Crystal  Symmetry  Case  Method  Remark  Calculated band gap [eV]  experimental value
SnGeSi14  P-42m  -  r2SCAN  -  0.51  -
Sc6Cr2CN  #225  -  r2SCAN  -  0.00  -
hafnium silicate  #65  -  GW (G₀W₀@PBE)  -  3.75  HfSiO4 (amorphous): band gap = 6.0 eV
Mg4SSe2Te  #6  -  HSEsol  -  2.81  -
SbTe3  #160  at 4 gigapascals  PBEsol  -  0.00  -
gallium selenide  -  two-dimensional crystal, isotropic in-plane strain of -1.2%  PBEsol  -  2.39  -
NaLiMg2F6  #38  +2% equibiaxial strain in (100), other strain components zero  WC  -  6.86  -
YLuSc2O6  #187  -  r2SCAN0  -  5.93  -
PbZnS2  #187  -  rVV10  -  0.30  -
InAlSe3  #148  -  WC  doubtful: the gap is so narrow that the bands may be crossed or inverted  0.07  -
MgZnAl4O8  #8  +1.5% equibiaxial strain in (001), other strain components zero  r2SCAN  -  3.91  -
Cd2Hg2Cl3I5  #25  +2% (001) biaxial strain  PBEsol+D3(BJ)  -  1.08  -